Simulation summary

Q: What does r²SCAN give for the 197Au Mössbauer spectrum of Mg4Pt3Au (space group P4/mmm)?
A: The QS(Au) is 1.06 mm/s, the EFG V$_{zz}$ (Au) is 9.97 ×10²¹ V/m² and the Au-site field-gradient asymmetry parameter is 0.00.

Task: estimate the r²SCAN result for Au-197 Moessbauer spectrometry of Sc$_4$AuC$_2$Sb (space group P$\bar{6}$m2).
Answer: QS(Au) 0.14 mm/s

Q: What does r²SCAN give for Au-197 Moessbauer spectrometry of Ni$_3$Au$_2$Ga$_2$ (space group R$\bar{3}$m)?
A: The QS(Au) is -1.02 mm/s, the EFG V$_{zz}$ (Au) is -9.58 ×10²¹ V/m² and the Au-site field-gradient asymmetry parameter is 0.00.

Task: estimate the r2SCAN+rVV10 result for Au-197 Moessbauer spectrometry of PtAuSe$_4$ (space group C2/m).
Answer: QS(Au) -1.25 mm/s, EFG V$_{zz}$ (Au) -11.7 ×10²¹ V/m² and Au-site field-gradient asymmetry parameter 0.13

Task: estimate the r²SCAN result for the 193Ir Mössbauer spectrum of VFe2Ir (space group P4/mmm).
Answer: QS(Ir) -1.39 mm/s, EFG V$_{zz}$ (Ir) -9.04 ×10²¹ V/m² and Ir-site field-gradient asymmetry parameter 0.00

Task: estimate the r²SCAN result for Au-197 Moessbauer spectrometry of YPdAu$_2$ (space group Fmmm).
Answer: QS(Au) -0.87 mm/s, EFG V$_{zz}$ (Au) -7.96 ×10²¹ V/m² and Au-site field-gradient asymmetry parameter 0.40

Q: What does r²SCAN give for Au-197 Moessbauer spectrometry of La$_8$IrAu$_2$C (space group P$\bar{1}$)?
A: The QS(Au) is -1.54 mm/s, the EFG V$_{zz}$ (Au) is -13.4 ×10²¹ V/m² and the Au-site field-gradient asymmetry parameter is 0.69.

Q: What does r²SCAN give for the 193Ir Mössbauer spectrum of Tb3Ir4Ge13 (space group Pm-3n)?
A: The QS(Ir) is 0.96 mm/s, the EFG V$_{zz}$ (Ir) is 6.25 ×10²¹ V/m² and the Ir-site field-gradient asymmetry parameter is 0.00.

Q: What does r²SCAN give for the 197Au Mössbauer spectrum of Ni2AuIn (space group P4/mmm)?
A: The QS(Au) is -1.20 mm/s, the EFG V$_{zz}$ (Au) is -11.3 ×10²¹ V/m² and the Au-site field-gradient asymmetry parameter is 0.00.

Q: What does r²SCAN give for Ir-193 Moessbauer spectrometry of NiIrAsO$_6$ (space group P$\bar{3}$1c)?
A: The QS(Ir) is 0.50 mm/s, the EFG V$_{zz}$ (Ir) is 3.25 ×10²¹ V/m² and the Ir-site field-gradient asymmetry parameter is 0.00.

Q: What does r²SCAN give for the 193Ir Mössbauer spectrum of Ni14IrPt (space group Amm2)?
A: The QS(Ir) is -0.81 mm/s, the EFG V$_{zz}$ (Ir) is -4.75 ×10²¹ V/m² and the Ir-site field-gradient asymmetry parameter is 0.80.

Q: What does r²SCAN give for Au-197 Moessbauer spectrometry of Ca$_4$PtAu$_2$ (space group R$\bar{3}$m)?
A: The QS(Au) is -0.90 mm/s, the EFG V$_{zz}$ (Au) is -8.48 ×10²¹ V/m² and the Au-site field-gradient asymmetry parameter is 0.00.

Q: What does r²SCAN give for Au-197 Moessbauer spectrometry of K$_4$Tl$_3$AuO$_8$ (space group C2/m)?
A: The QS(Au) is -0.90 mm/s, the EFG V$_{zz}$ (Au) is -7.75 ×10²¹ V/m² and the Au-site field-gradient asymmetry parameter is 0.75.

Q: What does r²SCAN give for the 193Ir Mössbauer spectrum of Y5IrIn2 (space group Pnma)?
A: The QS(Ir) is -2.67 mm/s, the EFG V$_{zz}$ (Ir) is -17.0 ×10²¹ V/m² and the Ir-site field-gradient asymmetry parameter is 0.33.

Task: estimate the r²SCAN result for Au-197 Moessbauer spectrometry of Ca$_{11}$Au$_4$Sn$_9$ (space group Cmmm).
Answer: QS(Au) 2.41 mm/s, EFG V$_{zz}$ (Au) 21.8 ×10²¹ V/m² and Au-site field-gradient asymmetry parameter 0.51

Task: estimate the r²SCAN result for Au-197 Moessbauer spectrometry of La$_5$Au$_2$Ge$_2$ (space group Cmce).
Answer: QS(Au) -0.47 mm/s, EFG V$_{zz}$ (Au) -4.41 ×10²¹ V/m² and Au-site field-gradient asymmetry parameter 0.09

Q: What does r²SCAN give for Ir-193 Moessbauer spectrometry of Ir$_2$In$_3$ (space group Immm)?
A: The QS(Ir) is -2.03 mm/s, the EFG V$_{zz}$ (Ir) is -13.2 ×10²¹ V/m² and the Ir-site field-gradient asymmetry parameter is 0.09.

Task: estimate the r²SCAN result for Au-197 Moessbauer spectrometry of Sc$_2$CuAuC (space group P4/mmm).
Answer: QS(Au) -0.86 mm/s, EFG V$_{zz}$ (Au) -8.09 ×10²¹ V/m² and Au-site field-gradient asymmetry parameter 0.00

Q: What does r²SCAN give for Au-197 Moessbauer spectrometry of PdCu$_3$Au$_3$ (space group R$\bar{3}$)?
A: The QS(Au) is 0.23 mm/s, the EFG V$_{zz}$ (Au) is 1.96 ×10²¹ V/m² and the Au-site field-gradient asymmetry parameter is 0.82.

Task: estimate the r²SCAN result for Ir-193 Moessbauer spectrometry of V$_5$Cr$_4$Ir (space group P4/mmm).
Answer: QS(Ir) -1.71 mm/s, EFG V$_{zz}$ (Ir) -11.1 ×10²¹ V/m² and Ir-site field-gradient asymmetry parameter 0.00

Task: estimate the r²SCAN result for Ir-193 Moessbauer spectrometry of CrRu$_2$Ir (space group P4/mmm).
Answer: QS(Ir) -0.93 mm/s, EFG V$_{zz}$ (Ir) -6.00 ×10²¹ V/m² and Ir-site field-gradient asymmetry parameter 0.00

Q: What does r²SCAN give for Ir-193 Moessbauer spectrometry of CaIrGaSn (space group C2/m)?
A: The QS(Ir) is -1.34 mm/s, the EFG V$_{zz}$ (Ir) is -8.07 ×10²¹ V/m² and the Ir-site field-gradient asymmetry parameter is 0.70.

Task: estimate the r²SCAN result for Au-197 Moessbauer spectrometry of Ag$_2$AuSbS$_4$ (space group Pmn2$_1$).
Answer: QS(Au) -4.37 mm/s, EFG V$_{zz}$ (Au) -40.7 ×10²¹ V/m² and Au-site field-gradient asymmetry parameter 0.26

Task: estimate the r²SCAN result for Au-197 Moessbauer spectrometry of LaIrAuAl$_5$ (space group Imm2).
Answer: QS(Au) -0.42 mm/s, EFG V$_{zz}$ (Au) -3.92 ×10²¹ V/m² and Au-site field-gradient asymmetry parameter 0.27

Task: estimate the r²SCAN result for Au-197 Moessbauer spectrometry of CaAgAu (space group Imm2).
Answer: QS(Au) 1.68 mm/s, EFG V$_{zz}$ (Au) 15.7 ×10²¹ V/m² and Au-site field-gradient asymmetry parameter 0.25

Task: estimate the r²SCAN result for the 193Ir Mössbauer spectrum of SrLa2Ir (space group R-3m).
Answer: QS(Ir) -0.55 mm/s, EFG V$_{zz}$ (Ir) -3.56 ×10²¹ V/m² and Ir-site field-gradient asymmetry parameter 0.00

Task: estimate the r²SCAN result for Au-197 Moessbauer spectrometry of CsKAuH$_3$ (space group P6$_3$/mmc).
Answer: QS(Au) 10.07 mm/s, EFG V$_{zz}$ (Au) 95.0 ×10²¹ V/m² and Au-site field-gradient asymmetry parameter 0.00

Task: estimate the r²SCAN result for Ir-193 Moessbauer spectrometry of MgNiIr$_2$ (space group C2/m).
Answer: QS(Ir) 0.98 mm/s, EFG V$_{zz}$ (Ir) 6.13 ×10²¹ V/m² and Ir-site field-gradient asymmetry parameter 0.49

Task: estimate the r²SCAN result for Ir-193 Moessbauer spectrometry of NiIrPt$_6$ (space group I4/mmm).
Answer: QS(Ir) -0.83 mm/s, EFG V$_{zz}$ (Ir) -5.41 ×10²¹ V/m² and Ir-site field-gradient asymmetry parameter 0.00

Q: What does r2SCAN+rVV10 give for Au-197 Moessbauer spectrometry of Cs$_3$KAu$_6$S$_5$ (space group P31m)?
A: The QS(Au) is -5.87 mm/s, the EFG V$_{zz}$ (Au) is -55.3 ×10²¹ V/m² and the Au-site field-gradient asymmetry parameter is 0.11.

Task: estimate the r²SCAN result for the 197Au Mössbauer spectrum of Pd4CuAu4 (space group I4/mmm).
Answer: QS(Au) -0.52 mm/s, EFG V$_{zz}$ (Au) -4.91 ×10²¹ V/m² and Au-site field-gradient asymmetry parameter 0.10

Q: What does r²SCAN give for Ir-193 Moessbauer spectrometry of SrIrIn$_3$Ga (space group Pmma)?
A: The QS(Ir) is -0.51 mm/s, the EFG V$_{zz}$ (Ir) is -2.99 ×10²¹ V/m² and the Ir-site field-gradient asymmetry parameter is 0.81.